Computed values

formula; system; theory; remark; total energy difference with respect to the polar Pca2_1 polymorph [meV per formula unit]
non-polar orthorhombic (Pbcn) HfO2 with V on 6.25% of the cation sites and N on 3.12% of the anion sites; stress-free, one quasi-random Hf30V2O62N2 cell; r2SCAN+rVV10; not checked against measurements; 38.8
(La,W)-codoped HfO₂ in the non-polar Pbcn phase, with La on 6.25% and W on 3.12% of cation sites; stress-free, one quasi-random Hf29La2WO64 cell; HSE06 on r2SCAN+rVV10 geometries; not checked against measurements; -3.9
(Gd, Ge)-codoped Hf₀.₅Zr₀.₅O₂ in the antipolar Pbca structure (6.25% and 3.12% cation substitution, respectively, with compensating vacancies at 1.56% of O sites); stress-free, one quasi-random Zr15Hf14Gd2GeO63 cell; r2SCAN+rVV10; not checked against measurements; -11.0
tetragonal (P42/nmc) ZrO2 with Yb on 12.5% of the cation sites and compensating vacancies on 3.12% of the O sites; stress-free, one quasi-random Zr28Yb4O62 cell; r2SCAN+rVV10; this method missed its lab check; -38.0